crystal	symmetry	case	functional	remark	result
L12 Fe₃Pd	-	-	revPBE	-	density of states N(E) averaged over approximately EF ± 0.2 eV 1.127 states/eV per atom; degree of spin polarisation around EF -77.34 %; G_VRH 15.50 GPa; VRH-averaged elastic modulus E 45.04 GPa; second-order elastic constant C11 160.3 GPa; second-order elastic constant C12 159.8 GPa
ZrSnSe₄	-	two-dimensional (2D) nanosheet	r²SCAN	-	density of states N(E) averaged over approximately EF ± 0.2 eV 0.110 states/eV per atom
VMoSeTe₃	-	two-dimensional (2D) nanosheet	GGA-PBEsol	-	density of states N(E) averaged over approximately EF ± 0.2 eV 0.561 states/eV per atom; degree of spin polarisation around EF -26.47 %; maximum atom-resolved spin moment 0.645 μB
In₂Ag₃Sn₂	C2/m	-	AM05	-	density of states N(E) averaged over approximately EF ± 0.2 eV 0.332 states/eV per atom
Si₂CGe	Cm	(001) plane strained biaxially by -1%	rVV10	-	density of states N(E) averaged over approximately EF ± 0.2 eV 0.366 states/eV per atom; mean biaxial stress (tension positive) -0.853 GPa
TiMoSe₄	P6̄m2	-	GGA-PBE	doubtful	density of states N(E) averaged over approximately EF ± 0.2 eV 0.220 states/eV per atom
IrCo3Si4	Pm	-	r²SCAN	-	density of states N(E) averaged over approximately EF ± 0.2 eV 0.281 states/eV per atom; degree of spin polarisation around EF -19.00 %; maximum atom-resolved spin moment 0.573 μB
FeCoB2	Pmn21	+0.75% biaxial strain in the (001) plane	GGA-PBE	-	density of states N(E) averaged over approximately EF ± 0.2 eV 0.600 states/eV per atom; degree of spin polarisation around EF -66.26 %; maximum atom-resolved spin moment 1.276 μB; strain energy 1.272 meV atom⁻¹; mean biaxial stress (tension positive) 3.579 GPa
HfPtSe₄	C2/m	-	r²SCAN+rVV10	doubtful	density of states N(E) averaged over approximately EF ± 0.2 eV 0.071 states/eV per atom
AuFeOS	R3m	-	r²SCAN	doubtful: the average over energy may be far from the value at the Fermi level itself, and can even change the other way	density of states N(E) averaged over approximately EF ± 0.2 eV 0.389 states/eV per atom; ⟨vF⟩ 3.488 10⁵ m/s; degree of spin polarisation around EF -26.19 %
Zr₂CrB₂	P4/mbm	at the lattice parameters of Nb₂CrB₂	GGA-PBE	-	density of states N(E) averaged over approximately EF ± 0.2 eV 0.635 states/eV per atom; degree of spin polarisation around EF -11.00 %; maximum atom-resolved spin moment 0.310 μB
W₂GeSi₃	Cm	-	r²SCAN+rVV10	-	density of states N(E) averaged over approximately EF ± 0.2 eV 0.080 states/eV per atom